Computed values

| crystal | symmetry | system | functional | remark | result |
|---|---|---|---|---|---|
| non-crystalline Al2O3 carrying 7.2 fluorine atoms per nm² of surface | - | surface Al atom (bonded to F and 4 O, and to O of the adsorbate; 1.7 Å below the adsorbate-free surface's top heavy atom) beside intact adsorbed EtOH, adsorbed at an areal density of 0.90/nm² | HSE06 ΔSCF on r2SCAN+rVV10 geometries | its lab check passed, but had no case like this; one small patch, and a learned potential made the glass; the surface is metastable, as it has a lower form | core-level Al 2p3/2 binding-energy shift (relative to the substrate's own line) 0.69 eV |
| gaseous FeMe⁻ | - | quintet, anion of: methyliron | ωB97X-D3(BJ) | - | Hirshfeld charge on the Fe atom -0.56 e; Hirshfeld charge on the methyl ligand -0.44 e; Hirshfeld spin population on the Fe atom 3.89; Hirshfeld spin population on the methyl ligand 0.11 |
| intermediate of the gas-phase reaction Zr(N(CH3)2)4 + cyclo[NHSiH2NHSiH2] → Zr(NHSiH2NHSiH2N(CH3)2)(N(CH3)2)3 | - | singlet, with both the old and the new bonds; second reactant: a molecular model of a silazane ring of two Si; surface modeled: silicon nitride | PBE0-D3(BJ)//ωB97X-D3(BJ) | not checked against measurements; a structure keeps a stray imaginary mode | enthalpy at 298 K relative to the separated reactants -77.1 kJ/mol |
| reaction Ni(CH2CHCH2)(Cp)* → Ni(CH2CHCH)(Cp)* + H* on Si-terminated NiSi2(111) | - | - | optB88-vdW//rev-vdW-DF2 | the same calculation in rev-vdW-DF2 missed its lab check | activation barrier from the adsorbed reactant 1.36 eV; energy of the transition state relative to the gas-phase reactant -0.48 eV |
| gas-phase DI channel e⁻ + InH2F → 2e⁻ + InHF⁺ + H | - | - | PBE0-D3(BJ)//ωB97X-D3(BJ) | not checked against measurements | thermochemical threshold energy at 0 K 10.51 eV |
| bare monoclinic HfO2(001) | - | S atom (in SH; bonded to H, and to Hf of the surface; accepting an H bond from O) of reacted H2S (split into SH (on Hf) and H (on O)), coverage 0.95 per nm² | HSE06 ΔSCF on r2SCAN+rVV10 geometries | not checked against measurements; the surface is metastable, as it has a lower form; other products may be lower | core-level S 2p3/2 binding-energy shift (relative to S bonded to 2 H in gaseous H2S) -2.47 eV |
| B20 CoSi(001) / 4 atomic planes of rock-salt TiN(001) / B20 CoSi(001) junction | - | bottom-up layer order, 1:2:1 surface meshes in the common cell, largest strain 2.4%, in-plane misorientation of close-packed rows 23° between layers 1 and 2 and 23° between layers 2 and 3 | DFT-PBEsol | the same calculation in r2SCAN missed its lab check; an idealized interface | work of adhesion (between the TiN and the upper CoSi) 2.44 J/m² |
| antiparallel bilayer of HfS2 on ZrS2 midway between AbC AcB and AbC BaC stacking | - | bottom-up stacking notation, uppercase anions, strained into a commensurate 1×1 cell | r2SCAN+rVV10 | not checked against measurements | energy relative to AbC AcB stacking 12.78 meV per unit cell; interlayer spacing between the facing atomic planes 3.163 Å; electrostatic potential step (vacuum above minus below) 19.2 mV |
| the gas-phase dissociative electron attachment e⁻ + Co(NH2) → Co + NH2⁻ | - | - | CCSD(T)//ωB97X-D3(BJ) | not checked against measurements | thermochemical threshold energy at 0 K 2.24 eV |
| gas-phase reaction MoO2F2 + NH3 → MoO2F(NH2) + HF | - | - | CCSD(T)//PBE0-D3(BJ) | not checked against measurements; the barrier from the reactants' complex may be much higher | activation enthalpy at 298 K (one step, from separated reactants) 34.1 kJ/mol |
| iPrOH adsorbed on bare monoclinic ZrO2(-111) | - | coverage 0.75 × 10¹⁴ cm⁻², molecular state | r2SCAN+rVV10 | - | shortest bond from adsorbate O to surface Zr 2.25 Å; shortest hydrogen bond (O-H···O, from the adsorbate's H to the acceptor) 1.53 Å; largest change in O-H bond length on adsorption 0.072 Å; largest change in C-O bond length on adsorption 0.012 Å |
| Al_3 adsorbed on 4H-SiC(0001) precovered with 1 ML of H (one atop each topmost Si) | - | lowest-energy isomer identified, without surface reaction | DFT-PBEsol | the same calculation in r2SCAN+rVV10 missed its lab check; a cluster changed between flat and heaped in this method; the flat form isn't level | binding energy per atom against isolated adatoms (positive if bound) 1.00 eV; energy to detach one atom as an isolated adatom 1.80 eV; energy per atom relative to the bulk metal 2.24 eV; binding energy per atom against free atoms (positive if bound) 1.57 eV |
| MgCp2 adsorbed on bare Ge(100), with buckled dimers (p(2×2)) | - | coverage 0.78 per nm², intact | HSE06-D3//r2SCAN+rVV10 | the same calculation in r2SCAN+rVV10 missed its lab check; partly dissociated, with a bond stretched by over 18% | adsorption energy (negative if bound) -1.56 eV |
| gas-phase dissociative electron attachment e⁻ + In(NMe2)3 → In(NMe2)2 + NMe2⁻ | - | - | r2SCAN-D4//ωB97X-D3(BJ) | not checked against measurements | thermochemical threshold energy at 0 K 1.49 eV |
| gaseous WBr⁻ | - | quintet, anion of: tungsten monobromide | ωB97X-D3(BJ) | a ground state's spin is unsure | zero-point energy 0.013 eV; harmonic wavenumber 206 cm-1 |
| amorphous In-Ga oxide (In:Ga = 3:1) | - | In atom (bonded to 5 O; to 6 O without the defect; 3.58 Å from the defect) at interstitial H (charge +1; as a hydroxyl; nearest metals In at 2.5 Å, In at 2.6 Å, In at 2.8 Å, In at 2.9 Å and In at 2.9 Å) | HSE06 on r2SCAN geometries | such values missed their lab check, which had only other elements; a learned potential made the glass | quadrupole coupling C_Q of ¹¹⁵In -161 MHz |
| amorphous Ga-Zn mixed oxide with a molar Ga-to-Zn ratio of 2:1 | - | Ga atom (bonded to 4 O; 3.55 Å from the defect) at an O vacancy holding one H (charge -1; as H on metal; the missing O was bonded to 3 Ga; nearest metals Ga at 1.9 Å, Ga at 1.9 Å, Ga at 2.3 Å, Zn at 3.2 Å and Ga at 3.3 Å) | HSE06 on r2SCAN geometries | such values missed their lab check; a learned potential made the glass; metals trap two of the electrons, and in HSE06 such forms are almost never as stable as charge +1 | quadrupole coupling C_Q of ⁷¹Ga 22.7 MHz |
| single ruthenium atom on the (110) face of tungsten | - | - | DFT-PBEsol | the same calculation in r2SCAN+rVV10 missed its lab check on metal adatoms | adsorption energy from the free atom (negative if bound) -7.640 eV |
| isolated neutral Se–Hf atom pair | - | lowest-energy electronic state found | scalar-relativistic r2SCAN | - | highest occupied orbital energy (1.4 Å apart) -4.13 eV; highest occupied orbital energy (1.5 Å apart) -4.57 eV; highest occupied orbital energy (1.6 Å apart) -4.57 eV; highest occupied orbital energy (1.8 Å apart) -4.63 eV; highest occupied orbital energy (2 Å apart) -4.82 eV; highest occupied orbital energy (2.2 Å apart) -5.04 eV |
| InGaZnO4 (amorphous) | - | O atom (bonded to 2 In and 1 Zn; 2.88 Å from the defect) at an O vacancy holding one H (charge +1; as H on metal; the missing O was bonded to 2 In and 2 Zn; nearest metals Zn at 1.9 Å, In at 2.0 Å, In at 2.4 Å, Zn at 2.5 Å and Zn at 3.8 Å) | LAK on r2SCAN geometries | such values missed their lab check; a learned potential made the glass | quadrupole coupling C_Q of ¹⁷O 3.34 MHz |
| cubic diamond (carbon) | - | B_C-N_C, lowest-energy configuration for each charge state | hybrid DFT (HSE06) | - | relaxation volume (charge 0) 1.0 Å³; slope of the formation energy with tensile biaxial strain in the (001) plane (charge 0) -54 meV/%; slope of the formation energy with tensile strain under uniaxial stress along [110] (charge 0, minimum over orientations) -29 meV/%; slope of the formation energy with tensile strain under uniaxial stress along [110] (charge 0, maximum over orientations) -25 meV/% |
| zinc-blende gallium arsenide | - | Si_As-H_i, charge 0, atom: As with 4 Ga at 2.41 to 2.47 Å, 3.2 Å from the defect | DFT (r2SCAN) | - | Bader charge of As (ground state) -0.66 e; change in the Bader charge of As (from the perfect crystal) 0.01 e |
| nickel monosilicide | Pnma | Sn_Si, rich conditions defined by equilibrium with the elemental solids or by vacancy formation energies falling to zero, other intermetallic or compound phases disregarded | optB86b-vdW on r2SCAN geometries | not checked against measurements | solution energy (Ni-rich, Sn from bulk Sn) 0.26 eV; solution energy (Si-rich, Sn from bulk Sn) 1.24 eV |
| bare ruthenium(0001) | - | reaction HfCp(NMe2)3 → Hf(C5H5)(NMe2)2* + NMe2* (HfCp(NMe2)3 = (cyclopentadienyl)tris(dimethylamido)hafnium), 1.01 nm² of surface per supercell | r2SCAN+rVV10 | crowded by its periodic images | Bader charge of the reacting Ru atom at the transition state 0.08 e; Bader charge of the reacting Hf atom at the transition state 2.12 e; Bader charge of the reacting N atom at the transition state -1.12 e |
| polar orthorhombic (Pca21) Hf0.5Zr0.5O2 with Al on 6.25% of the cation sites, Si on 3.12% of the cation sites and compensating vacancies on 1.56% of the O sites | - | stress-free, one quasi-random Zr15Hf14Al2SiO63 cell, uniform polarization reversal with the polar and spacer layers swapping roles | DFT-PBEsol | the same calculation in r2SCAN+rVV10 missed its lab check; the polar phase is strongly distorted; real films switch at far lower fields | intrinsic coercive field from the path's steepest slope (forward) 7.2 MV/cm; intrinsic coercive field from the path's steepest slope (backward) 5.4 MV/cm |
| indium aluminum nitride (InAl7N8) | Cm | Ca_In, ordered alloy | r2SCAN with HSE06 band edges | a further charge may be stable; this method missed its lab check | highest stable charge 0.00 e; lowest stable charge -1 e |
| amorphous Ga-Zn oxide (Ga:Zn = 1:1) | - | Ga atom (bonded to 5 O; 3.48 Å from the defect) at an O vacancy (charge 0; the missing O was bonded to 3 Ga; nearest metals Ga at 1.5 Å, Ga at 1.7 Å, Ga at 2.7 Å, Zn at 3.1 Å and Zn at 3.2 Å) | LAK on r2SCAN geometries | such values missed their lab check; a learned potential made the glass | quadrupole coupling C_Q of ⁷¹Ga 16.8 MHz |
| (Ga, F)-codoped Hf0.5Zr0.5O2 in the antipolar Pbca structure (6.25% cation and 3.12% anion substitution, respectively) | - | 0 GPa, Hf15Zr15Ga2O62F2 quasirandom supercell, single configuration | DFT (LDA) | not checked against measurements | shortest edge of the pseudocubic cell 4.954 Å; middle edge of the pseudocubic cell 5.014 Å; longest edge of the pseudocubic cell 5.181 Å |
| aqueous oxidation of the Si-Si bond of Si(SiH3)2(OH)-SiH3 (a cluster model of silicon) by H2O2 with F⁻ | - | 3 further explicit waters, etchant at 1 mol/L, its parts already together, an alternative to the lowest path found, multistep oxidation | PBE0-D3(BJ)/SMD//B3LYP-D4 | this method missed its lab check | Gibbs energy barrier at 25 °C (largest rise from the reactants or any minimum reached first) 72.6 kJ/mol |
| combined attack by HF(aq) and H3O⁺(aq) on the SiON model cluster Si(NHSiH3)(OSiH3)(OH)-OSiH3 with rupture of the Si–O bond | - | associative mechanism, 3 additional explicit waters, preformed etchant complex at 1 mol/L | ωB97M-V/SMD//B3LYP-D4 | this method missed its lab check | electronic energy of the reactant complex relative to the separated reactants -45.3 kJ/mol; electronic energy of the first transition state relative to the separated reactants (Si-F forms and H transfer) -44.0 kJ/mol; electronic energy of the intermediate relative to the separated reactants (adduct) -97.1 kJ/mol; electronic energy of the second transition state relative to the separated reactants (Si-O breaks and H transfer) -43.6 kJ/mol; electronic energy of the product complex relative to the separated reactants -55.9 kJ/mol |
| isolated neutral Al–V atom pair | - | most stable electronic state found, E = 0 for the dissociated atoms | scalar-relativistic CCSD(T) | not checked against measurements | interaction energy (1 Å apart) 67.75 eV; interaction energy (1.1 Å apart) 42.52 eV; interaction energy (1.2 Å apart) 27.32 eV; interaction energy (1.3 Å apart) 18.07 eV; interaction energy (1.4 Å apart) 11.86 eV; interaction energy (1.5 Å apart) 8.106 eV |
| α-AlF3 | R-3c | N on F's site | DD-RSH-CAM | this charge state isn't settled | distance from the N atom to its nearest neighbour, Al (charge 0) 1.88 Å; displacement of the N atom from the lattice site (charge 0) 0.02 Å; distance from the N atom to its nearest neighbour, Al (charge -1) 1.78 Å; displacement of the N atom from the lattice site (charge -1) 0.28 Å; distance from the N atom to its nearest neighbour, Al (charge -2) 1.69 Å; displacement of the N atom from the lattice site (charge -2) 0.43 Å |